Calculated properties

Crystal & Space group & Theory & Calculated energy gap [eV] \\
\hline
ordered ZnTe0.875S0.125 & P-42m, #111 & HSE & 2.2 \\
distrontium germanide (Sr2Ge) & Fm-3m, #225 & HSE & 0.8 \\